crystal	space group	case	functional	remark	result
Pb<sub>8</sub>S<sub>4</sub>Se<sub>3</sub>Te	P-1	neutral Se vacancy (VSe) (site 2 of 2), supercell size: 32 atoms	optB86b-vdW	-	theoretical gap between filled and empty levels 0.167 eV
YCuAs2	I4/mmm	(100) surface, 9.6 Å film	HISS	-	density of states within about 0.2 eV of the Fermi level 0.192 states/eV per atom
AgAlO<sub>2</sub>	Pna2<sub>1</sub>	P at the O position (PO) (3-fold site), on 1 of 16 sublattice sites	DFT (r2SCAN)	-	net spin moment of the cell 1 μB; largest spin moment on one atom 0.255 μB
Sn<sub>3</sub>SiO<sub>8</sub>	Immm	-	DFT (PBEsol)	-	formation energy -1.95 eV per atom
Pb<sub>5</sub>CdSe<sub>3</sub>Te<sub>3</sub>	Pmm2	neutral Te on the Pb site (TePb) (site 1 of 5), 24-atom supercell, referenced to the pure elements	SevenNet-0 (machine-learned potential)	-	formation energy 1.47 eV
NbVN2	Imm2	(100) surface, 4.3 Å film	DFT (r2SCAN)	-	work function 3.85 eV
TiSn4Se10	-	neutral Se vacancy (site 5 of 5) in a sheet, 30-atom cell	DFT (PBEsol)	-	theoretical gap between filled and empty levels 0.000 eV
Li2CaI4	C2/m	(110) surface, 13.0 Å film	hybrid DFT (HSE06)	-	mean distance to the nearest neighbour 2.767 Å; distance between the film's outermost nuclei 12.54 Å; shortest distance between two atoms 2.622 Å
K2SrCd2O4	C2/m	-	DFT (PBEsol)	-	theoretical widest gap near the Fermi level 1.449 eV; theoretical gap between filled and empty levels 1.449 eV
KNaLiRhH6	F-43m	-	DFT (r2SCAN)	-	shear modulus (Hill average) 25.15 GPa; Young's modulus (Hill average) 61.80 GPa; highest zone-centre vibration of the computed cell 1874 cm⁻¹; energy of mixing from Na2LiRhH6 and K2LiRhH6 in the Fm-3m structure 15.54 meV/atom; Poisson's ratio (Hill average) 0.229; longitudinal speed of sound in a polycrystal 5.077 km/s
BaCoP<sub>2</sub>O<sub>7</sub>	P-1	Si at the P position (SiP) (site 1 of 2), on 1 of 12 sublattice sites	HISS	doubtful	theoretical widest gap near the Fermi level 2.765 eV
BeCu<sub>2</sub>I<sub>4</sub>	I-42m	Mg at the Cu position (MgCu), on 1 of 10 sublattice sites	SOGGA	-	net spin moment of the cell 0.925 μB; largest spin moment on one atom 0.145 μB
Sc<sub>2</sub>S<sub>3</sub>	C2/c	neutral Sc vacancy (VSc) (site 2 of 2), 30-atom supercell, Sc-rich conditions	DFT (PBEsol)	-	formation energy 8.49 eV
Ga<sub>2</sub>AlP<sub>2</sub>Sb	Cm	(0 1 0) face, 8.0 Å slab	hybrid DFT (HSE06)	-	electron affinity 3.90 eV
La4SnAsS2	P2/m	P substituting for As, 1 in 4	PET-MAD-S 1.6 (machine-learned potential)	-	substitution energy 0.03 eV
NpCu<sub>2</sub>Ge<sub>2</sub>	I4/mmm	(1 0 0) face, 6.0 Å slab	DFT (PBEsol)	-	magnetic moment 0.88 μB per atom
CoO<sub>2</sub>	-	Pd at the Co position (PdCo) in a sheet, on 1 of 12 sublattice sites	DFT (r2SCAN)	-	work function 8.06 eV
NaAg3S2	Fd-3m	Cu substituting for Ag, 1 in 12	DFT (LDA)	doubtful: it includes the strain energy of another functional's geometry	substitution energy -0.01 eV
YAl4Sn	F-43m	neutral Y-on-Sn antisite, 48-atom cell, from the pure elements	hybrid DFT (HSE06)	doubtful: it includes the strain energy of another functional's geometry	formation energy -2.55 eV
monoclinic Cd3SSeTe	Cc	point defect Br_Te, 1 in 6	DFT (r2SCAN)	-	theoretical widest gap near the Fermi level 1.015 eV; theoretical gap between filled and empty levels 0.000 eV
MgZrNi<sub>2</sub>Bi<sub>2</sub>	I-42d	(1 1 0) face, 6.6 Å slab	DFT (PBEsol)	-	surface energy 1.29 J/m²
CaC<sub>6</sub>	P6<sub>3</sub>/mmc	neutral Ca vacancy (VCa), supercell size: 42 atoms	DFT (PBEsol)	-	density of states within about 0.4 eV of the Fermi level 0.208 states/eV per atom
In<sub>3</sub>AlAsSb<sub>3</sub>	Amm2	-	r²SCAN+D3(BJ)	-	theoretical gap between filled and empty levels 0.155 eV
Ca3PdAl3Ge2	P-62m	(10-10) surface, 6.0 Å film	DFT (r2SCAN)	doubtful	density of states within about 0.2 eV of the Fermi level 0.930 states/eV per atom